crystal & symmetry & case & theory & remark & result \\
\hline
Ta$_{4}$Co$_{3}$ & P6/mmm & neutral point defect V$_{Ta}$ (15-fold site), 28 atoms/cell & HSE & - & density of electronic states g(E) within roughly 0.4 eV on either side of the Fermi level 0.517 states/eV per atom \\
Y$_{5}$Ir$_{2}$Pb & Fmmm & - & HSE & - & density of electronic states g(E) within roughly 0.4 eV on either side of the Fermi level 0.755 states/eV per atom \\
Ni$_{3}$GeSi(11-20) slab & P-6m2 & 7.6 Å slab & r²SCAN & - & density of electronic states g(E) within roughly 0.2 eV on either side of the Fermi level 0.501 states/eV per atom \\
MoPtNi$_{2}$ & Pnma & neutral point defect V$_{Ni}$ (site 1 of 2), 32-atom cell, μ$_{i}$ = μ$_{i}$(pure element) & GGA-PBEsol & - & defect formation enthalpy ΔH$_{f}$ 1.7 eV \\
Ga$_{8}$P$_{6}$AsSb & Amm2 & neutral point defect V$_{P}$ (site 2 of 3), 32 atoms/cell & r²SCAN & - & mean outward relaxation of the nearest neighbours around the defect -0.081 angstrom; maximum host-atom displacement Δr$_{max}$ 0.172 angstrom \\
La2Cu4Ge3As & P4mm & - & r²SCAN & - & length of lattice vector a 4.221 angstrom; cell length c 10.17 angstrom \\
VFe$_{4}$AlSi$_{2}$(11-20) slab & R-3m & 3.9 Å slab & PBEsol+SOC & doubtful: it includes the strain energy of another functional's geometry & surface energy per unit area 2.7 J m⁻² \\
Ba$_{4}$Ti$_{3}$O$_{10}$ & Fmm2 & point defect H$_{O}$ (site 2 of 4), on 1 of 20 sublattice sites & HSE & doubtful: it includes the strain energy of another functional's geometry & energy of substitution 4.5 eV \\
Ni2AuZn & Pmmn & (100) surface, 10.6 Å film & GAM & - & density of electronic states g(E) within roughly 0.2 eV on either side of the Fermi level 0.926 states/eV per atom \\
Mg2Ga & R32 & (10-10) surface, 4.6 Å film & HSE & - & computed band gap E$_{g}$ 0.0 eV \\
LiSb$_{3}$O$_{4}$Cl$_{2}$(110) slab & Amm2 & 3.7 Å slab & r2SCAN+rVV10 & - & electron affinity 2.5 eV \\
K2NaI3 & Immm & neutral Na vacancy, 30-atom cell, from the pure elements & TM & doubtful: it includes the strain energy of another functional's geometry & defect formation enthalpy ΔH$_{f}$ 3.7 eV \\
Y$_{4}$Co$_{4}$Ga(010) slab & C2/m & 8.0 Å slab & HISS & doubtful: it includes the strain energy of another functional's geometry & surface energy per unit area 1.2 J m⁻² \\
Sr2Pd2In3 & C2/m & (001) surface, 7.0 Å film & r2SCAN+D3(BJ)-ATM & - & work function 4.1 eV \\
La2YB6 & R-3m & - & r²SCAN & - & incompressibility 127 GPa \\
CdHg2Zn3Te6 & P31m & - & HSE & - & conduction-band effective mass 0.08 m_e \\